We ran r2SCAN+rVV10 on a free-standing Hf₀.₅Zr₀.₅O₂ slab (parent phase: monoclinic P21/c, orientation: (111), cation layers: 6) (Hf/Zr alternate-plane ordering, clean, 2 Gd-for-Hf substitution and 1 V_O per 49 Å² surface unit cell, dopants in the subsurface cation plane (second from the surface)) (remark: not checked against measurements; the k-mesh can miss a band edge; 4f levels left out) and found that its ionisation energy (face near the dopants) is 6.37 eV, its ionisation energy (far face) is 7.17 eV, its electron affinity (face near the dopants) is 2.53 eV, its electron affinity (far face) is 3.34 eV and its calculated band gap (counting any surface states) is 3.84 eV.
When the reaction Si-O + H2S → Si-SH + H-O of one molecule with one Si-O bond in organosilicate glass (SiCOH) with CH2 as a quarter of its bridges (modelled as Si32C16O48H32) (at one 1.63 Å bond picked for a low transition state, with the attacked Si bonded to 3 O and 1 C, and the leaving O to 2 Si at an angle of 138° to the bond) is calculated with r2SCAN+rVV10 (remark: this method missed its lab check on reaction energies; the glass is a bond-switching model), the reaction energy (from the free gas and the empty glass, negative if favourable) is 0.98 eV.
We ran rev-vdW-DF2 on an ordered monolayer of the carboxylic acid C7H5F9O2 (R-COOH → RCOO* + H*, R = 1H,1H,2H,2H-perfluorohexyl, H* on a surface anion) on bare (101̄0)-oriented GaN surface (areal density 2.43 nm⁻², 2-molecule supercell) (remark: this kind of calculation missed its lab check; such changes were mostly too negative) and found that its change in work function on coating (the step in the vacuum level, with no band bending) is -0.10 eV.
When Mg on Si's site next to interstitial K in α-quartz SiO2 (P3221) (charge 0, spin 1/2, about C1 symmetry, nucleus: Si with 4 O at 1.59 to 1.66 Å, 3.65 Å from the atom with the most spin) is calculated with r2SCAN on HSE06 geometries (remark: HSE06, which gave the structure, may spread the hole too far), the net spin on the atom (in its Voronoi cell) is 0.006 electrons.
We ran PBEsol on HSE06 geometries on a substitutional carbon impurity at the oxygen site in rutile stannic oxide (charge +3, spin 1/2, about C1 symmetry, nucleus: Sn with 4 O at 1.96 to 2.12 Å and 1 C at 2.18 Å, 2.18 Å from the atom with the most spin) (remark: this charge is never the stable one; a lower, rearranged state exists) and found that its net spin on the atom (in its Voronoi cell) is 0.067 electrons.
When the Ti-for-W substitution at the coincidence interface of Si-terminated 3C-SiC(111) on tetragonal WSi₂(110) (A = 0.71 nm² per solute, coincidence lattice of 4:9 surface meshes, azimuthal rotation 0.2°, SiC strained by -1.7% and -2.5%) is calculated with DFT (r2SCAN) (remark: not checked against measurements; an idealized interface, with no sites tried inside the SiC), the free-surface segregation energy from a substitutional site in bulk WSi2 (negative if bound) (solute on the WSi2 fracture surface) is -0.64 eV.
When gaseous Hf(NMe2)3(OAc) (name: (acetato)tris(dimethylamido)hafnium) is calculated with ωB97X-D3(BJ), the zero-point energy is 8.101 eV.
We ran r2SCAN-D4/SMD//B3LYP-D4 on HF + Si(OH)₂(OSiH₃)(CH₂NH₂) → SiF(OH)₂(CH₂NH₂) + SiH₃(OH) (in water) (undissociated solutes at 1 mol L⁻¹ in pure water, no explicit solvent molecules) (remark: checked against only a few measurements; the continuum hydrates HF too weakly) and found that its Gibbs energy of reaction at 25 °C is -33.8 kJ/mol.
We ran HSE06 on r2SCAN geometries on an O atom (bonded to 3 Ga; 2.37 Å from the defect) at interstitial H (charge -1; as H on metal; nearest metals Ga at 1.5 Å, Ga at 2.4 Å, Ga at 2.6 Å, Ga at 3.0 Å and Ga at 3.1 Å) in amorphous ternary oxide containing gallium and zinc in a mole ratio of 5 to 1 (remark: such values missed their lab check; a learned potential made the glass; usually not the lowest form at this charge) and found that its quadrupole coupling C_Q of ¹⁷O is 6.33 MHz.
We ran r2SCAN+rVV10 on one Sr atom on free-standing monolayer 1T-PtS2 with one S vacancy in the upper face (remark: not checked against measurements; assumes that the spin changes freely) and found that its barrier to pass through the sheet from where it lands (from above) is 3.09 eV and its barrier to pass through the sheet from where it lands (from below) is 2.96 eV.
When a substitutional vanadium impurity at the cadmium site in wurtzite cadmium(II) sulfide (P6₃mc, No. 186) (best-case growth conditions for incorporation, μ_V = -1.59 eV and μ_Cd = -0.47 eV with the elemental standard states as zero) is calculated with r2SCAN+rVV10 with HSE06 band edges (remark: the defect may not keep this charge in a larger cell; an unsure finite-size correction; not checked against measurements), the formation energy with Fermi level at valence band top (charge +3) is -0.54 eV.
We ran DFT (LDA) on tetragonal (P42/nmc) Hf0.5Zr0.5O2 with Y on 12.5% of the cation sites and compensating vacancies on 3.12% of the O sites (clamped to the polar phase's (001) plane at +2% biaxial strain, in its own lowest orientation, one quasi-random Hf14Zr14Y4O62 cell) (remark: the same calculation in r2SCAN+rVV10 missed its lab check; the tetragonal cell is distorted, and is tetragonal only on average) and found that its energy relative to the polar Pca21 film is 8.3 meV per formula unit.
We ran HSE06 on r2SCAN geometries on a hydroxyl's O at interstitial H (charge +1) in amorphous In-Zn oxide (In:Zn = 2:1) (remark: such values missed their lab check; a learned potential made the glass; some sites aren't minima in HSE06; some sites include a lasting rearrangement of the glass) and found that its size of the quadrupole coupling C_Q of ¹⁷O (mean over 32 sites) is 5.28 MHz, its size of the quadrupole coupling C_Q of ¹⁷O (lowest of 32 sites) is 3.07 MHz, its size of the quadrupole coupling C_Q of ¹⁷O (highest of 32 sites) is 7.23 MHz, its scatter (1σ) of the size of the quadrupole coupling C_Q of ¹⁷O (over 32 sites) is 0.94 MHz, its size of the quadrupole coupling C_Q of ¹⁷O (mean over the 5 sites where it's bonded to 2 In) is 5.36 MHz and its size of the quadrupole coupling C_Q of ¹⁷O (mean over the 10 sites where it's bonded to 2 In and 1 Zn) is 4.93 MHz.
When a defect pair of a substitutional lanthanum impurity at the zirconium site and an oxygen vacancy in monoclinic zirconium oxide (charge 0, spin 1/2, on the O site with 3 Zr at a mean 2.09 Å, about C1 symmetry, nucleus: Zr with 6 O at 2.03 to 2.28 Å, with the most spin) is calculated with DD-PBE0 on HSE06 geometries, the net spin on the atom (in its Voronoi cell) is 0.248 electrons.
We ran DD-PBE0 on HSE06 geometries on a defect pair of a substitutional aluminum impurity at the hafnium site and a substitutional fluorine impurity at the oxygen site in hafnium zirconate (Pc, No. 7) (polar orthorhombic phase, Hf and Zr in alternate (001) planes, charge -1, spin 1/2, on the O site with 2 Hf and 1 Zr at a mean 2.11 Å, about C1 symmetry, nucleus: Zr with 7 O at 2.07 to 2.26 Å, 3.52 Å from the atom with the most spin) (remark: hardly checked against measurements for such a metal; the orbital term is left out, and may be large; the isotropic part lacks core polarization) and found that its axial ⁹¹Zr hyperfine coupling b (A∥ = a + 2b) is 1.27 MHz.
We ran LAK on r2SCAN+rVV10 geometries on 2H-phase MoSe₂ (P63/mmc) with 6.25% substitution of F for Se (dopant density 2.0×10²¹ cm⁻³) (layered bulk, q = 0 dopants in a periodic supercell, cell fixed at the host r2SCAN+rVV10 lattice, dopant site m, spin-orbit coupling not included) (remark: not checked against measurements) and found that its calculated band gap of the undoped host is 1.063 eV.
When a Ga atom (neighbours O at 1.76, 1.83 and 1.92 Å; H at 1.67 Å; nearest metal Ga at 3.07 Å; 1.67 Å from the defect) at an O vacancy holding one H (charge +1; as H on metal; the missing O was bonded to 1 In and 2 Ga; nearest metals Ga at 1.6 Å, Ga at 2.0 Å, In at 2.5 Å, Ga at 3.3 Å and Ga at 3.6 Å) in amorphous ternary oxide containing indium and gallium in a mole ratio of 1 to 5 is calculated with DFT (r2SCAN) (remark: not checked against measurements; a learned potential made the glass; without the cell's charged background, about 0.2 eV higher per unit of positive charge; with the core hole its sign may differ), the initial-state Ga 1s binding-energy shift (relative to its element's mean in the defect-free film) is 0.09 eV and the initial-state Ga 1s binding-energy shift (relative to the same atom without the defect) is 0.54 eV.
We ran PBEsol on r2SCAN+rVV10 geometries on an MFM capacitor at 0 V (ferroelectric: tetragonal P4mm PbZr₀.₅Ti₀.₅O₃ (001), both electrodes: Al (001)) (16 cation planes thick, ending in (Zr,Ti)O2 below and PbO above, ordered alloy, fcc Al strained to fit the film, abrupt single-domain model, polarized toward the top interface) (remark: the same calculation in HSE06 missed its lab check; an electrode reconstructed; carriers spilled into the film in r2SCAN+rVV10, so barriers and fields reflect a pinned band edge, not the interface) and found that its electron barrier (interface that the polarization points away from) is -0.21 eV, its electron barrier (interface that the polarization points toward) is 0.66 eV, its hole barrier (interface that the polarization points away from) is 2.59 eV and its hole barrier (interface that the polarization points toward) is 1.72 eV.
When the etch step (*Ge)2(*GeCl)SiCl + Cl(g) → (*Ge)2SiCl2 + *GeCl• (Cl• breaking the Si-Ge dimer bond, from the Si side) on Cl-terminated Si₀.₅Ge₀.₅(100)-(2×1) surface with one Cl per dimer atom (initial first coordination shell of one Si: Cl at 2.04 Å and Ge at 2.38, 2.39, 2.46 Å, in-plane cell area 1.22 nm²) is calculated with HSE06-D3(BJ)//r2SCAN+rVV10 (remark: not checked against measurements; one random arrangement of the alloy; without the halogen atom's spin-orbit coupling), the adsorption energy before reaction (negative if bound) is -0.20 eV and the reaction energy (from the separated reactants to the product) is -1.86 eV.
We ran HISS on a substitutional silicon impurity at the boron site in hexagonal boron nitride (spin-polarized, total moment 0 μB at charge state +1 and 1 μB at charge state 0) (remark: one vibration describes it poorly; from an extrapolated curve; such values missed their lab check) and found that its Huang Rhys factor (charge 0, from the geometry of charge +1) is 99.
When cyclo[CH(SiI₃)CHCHCHCH] adsorbed on Si/Ti-terminated C54-TiSi₂(131) (axes a < b < c) is calculated with rev-vdW-DF2 (remark: some starts fell apart, so it may be short-lived), the zero-point energy change on adsorption is -0.03 eV, the net Bader charge on the adsorbate is -0.83 e, the work function change on adsorption (one adsorbate per 1.11 nm²) is 0.12 eV and the highest harmonic wavenumber of the adsorbate is 3135 cm-1.
We ran harmonic transition-state theory on RPBE//rev-vdW-DF2 on the reaction Ru(PF3)2* → Ru(PF3)* + PF3* on Ru/Si-terminated CsCl-type RuSi(110) precovered with 6.2 P per nm² (0.97 nm² of surface per periodic cell) (remark: the surface itself rearranges; the layer rearranges into a higher form than its reference, and a lower one may exist) and found that its log10 of the forward rate constant in s⁻¹ (200 °C) is 4.1, its log10 of the forward rate constant in s⁻¹ (300 °C) is 5.8, its log10 of the forward rate constant in s⁻¹ (400 °C) is 7.0 and its log10 of the backward rate constant in s⁻¹ (300 °C, per site at unit coverages) is 9.7.
When an ordered monolayer of the aminosilane C10H16F9NSi (O-H* + R-SiMe2(NMe2) → O-SiMe2R* + HNMe2, R = 1H,1H,2H,2H-perfluorohexyl) on hydroxylated (0001) surface of α-Al₂O₃ with a bridging OH coverage of 15.3 per nm² (areal density 2.56 nm⁻², 2-molecule supercell) is calculated with rev-vdW-DF2 (remark: this kind of calculation missed its lab check; such changes were mostly too negative), the change in work function on coating (the step in the vacuum level, with no band bending) is 1.19 eV.
We ran r2SCAN with half a core hole on an O atom (neighbours Ga at 1.88 Å (which has 4 O), Ga at 1.90 Å (5 O), Zn at 1.96 Å (4 O)) in amorphous In-Ga-Zn oxide (In:Ga:Zn = 2:1:3) (defect-free, quenched sample 3, 1 eV broadening, energy scale calibrated to ZnO's measured peak) (remark: not checked against measurements; a learned potential made the glass) and found that its peak cross-section of the O K-edge absorption (1st of 2 peaks) is 1.11 Mb and its peak cross-section of the O K-edge absorption (2nd of 2 peaks) is 0.99 Mb.
When a defect pair of a substitutional germanium impurity at the aluminum site and a nitrogen vacancy in wurtzite aluminium nitride (P6₃mc, No. 186) (charge -3, spin 1/2, about Cs symmetry, nucleus: N with 4 Al at 1.88 to 1.92 Å, 3.76 Å from the atom with the most spin, mean of 2 alike) is calculated with r2SCAN on HSE06 geometries, the quadrupole coupling eQVzz/h of ¹⁴N is 0.12 MHz and the net spin on the atom (in its Voronoi cell) is 0.037 electrons.
We ran RPBE//r2SCAN+rVV10 on the etch step (*N)3SiF + HF(g) + HF(g) → (*N)2SiF2 + *NH + HF(g) (HF breaking the Si-N back bond, with a second HF as the proton's relay) on NH₂/NH-terminated a-Si₃N₄ (4.3 NH₂ nm⁻², 4.3 NH nm⁻²) (cleavage of the 1.74 Å bond of the Si initially coordinated by F at 1.61 Å and N at 1.74, 1.74 and 1.75 Å, cell area 1.16 nm²) (remark: not checked against measurements; a proton is already shared or passed in the adsorbed state; one patch of a glass that a learned potential made; one site of one small amorphous model; the surface is metastable, as it has a lower form) and found that its co-adsorption energy of both molecules before reaction (negative if bound) is -1.01 eV.
When RhCl₃ adsorbed on the Rh(111) surface precovered with 7.9 × 10^14 NH/cm² (1.01 nm² of surface per periodic cell) is calculated with RPBE//rev-vdW-DF2 (remark: the same calculation in rev-vdW-DF2 missed its lab check on clean surfaces; an adsorbed state may be short-lived; it may split as it lands), the change in adsorption energy from the clean surface (positive if weaker) is 1.12 eV.
When Ca-Zr co-doped wurtzite AlN with 8.33% Ca and 8.33% Zr on the cation sites ((0001) epitaxial film, biaxial strain of -3%, alloy modelled by one Al₄₀Ca₄Zr₄N₄₈ SQS, spatially uniform P reversal passing through hexagonal BN-like layers) is calculated with HSE06 on r2SCAN+rVV10 geometries (remark: not checked against measurements), the switching barrier is 574.3 meV per formula unit.
We ran DD-PBE0 on HSE06 geometries on Ti on Si's site next to interstitial N in 4H-SiC (P63mc) (4H polytype, charge +2, spin 1/2, on the quasi-cubic site of Si, about Cs symmetry, nucleus: C with 3 Si at 1.85 to 1.87 Å and 1 Ti at 1.96 Å, 2.71 Å from the atom with the most spin, mean of 2 alike) and found that its isotropic ¹³C hyperfine coupling a is 10.6 MHz, its axial ¹³C hyperfine coupling b (A∥ = a + 2b) is 3.84 MHz and its net spin on the atom (in its Voronoi cell) is 0.031 electrons.
We ran DFT-PBEsol on H at the Σ3 (111)[1-10] symmetric tilt grain boundary in fcc Al (one solute atom per 0.83 nm²) (remark: only its sign in r2SCAN was checked against measurements) and found that its Rice-Wang change in the work of separation per solute atom (negative if embrittling) (solute at its most stable site on either fracture surface) is -0.44 eV.
We ran DFT (r2SCAN) on a Ga atom (bonded to 4 O; 2.91 Å from the defect) at an O vacancy holding one H (charge -1; as H on metal; the missing O was bonded to 3 Ga; nearest metals Ga at 1.9 Å, Ga at 2.2 Å, Ga at 2.5 Å, Ga at 2.5 Å and Ga at 2.9 Å) in amorphous ternary oxide containing indium and gallium in a mole ratio of 1 to 2 (remark: not checked against measurements; a learned potential made the glass; metals trap two of the electrons, and in HSE06 such forms are almost never as stable as charge +1; includes a lasting rearrangement of the glass; without the cell's charged background, about 0.2 eV higher per unit of positive charge; with the core hole its sign may differ) and found that its initial-state Ga 1s binding-energy shift (relative to its element's mean in the defect-free film) is -0.28 eV and its initial-state Ga 1s binding-energy shift (relative to the same atom without the defect) is 0.07 eV.
When an In atom (bonded to 6 O at 2.13 to 2.32 Å) in amorphous In-Ga oxide (In:Ga = 2:1) (defect-free, quenched sample 5) is calculated with LAK on r2SCAN geometries (remark: such values missed their lab check, which had only other elements; a learned potential made the glass), the quadrupole coupling C_Q of ¹¹⁵In is 265 MHz.